[PW6B95-D3(BJ)//ωB97X-D3(BJ)] exchange reaction Si(CH3)2(OCH3)2(g) + Al(CH3)3(g) → Si(CH3)3(OCH3)(g) + Al(CH3O)(CH3)2(g) (remark: not checked against measurements): ΔH‡ (298 K, singlet path, vs. separated reactants) = 30.0 kJ mol⁻¹
[PW6B95-D3(BJ)//ωB97X-D3(BJ)] exchange reaction SiH3I(g) + AlH3(g) → SiH4(g) + AlH2I(g) (remark: not checked against measurements): ΔH‡ (298 K, singlet path, vs. separated reactants) = -5.0 kJ mol⁻¹